DFT results

* Ce-Mg-Ni compound Ce$_2$MgNi$_2$ in P4/mbm: r²SCAN net magnetic moment 0.23 μB per atom
* Li3Ca2US6 in C2/m: r²SCAN net magnetic moment 0.00 μB per atom